DFT results

| Formula | Space group | System | Functional | N(E) within ~0.4 eV of EF [states/eV per atom] |
|---|---|---|---|---|
| rhombohedral NbB2 (niobium diboride) | R-3m | - | PBEsol | 0.148 |
| tetragonal Ti4Ag | I4/mmm | - | HSEsol | 0.790 |
| tetragonal Nb2Cu | I4/mcm | - | PBEsol | 0.991 |
| orthorhombic HfV2MoN2 | Imm2 | - | LDA | 0.653 |
| tetragonal Hf4WRu | P4/mmm | - | PBEsol | 1.232 |
| tetragonal ZrTa2N | P4/nmm | - | AM05 | 0.682 |
| tetragonal CrMoB | P4/mbm | (1+1) SL | optB88-vdW | 0.779 |
| rock-salt ZnTe | Fm-3m | - | r2SCAN | 0.431 |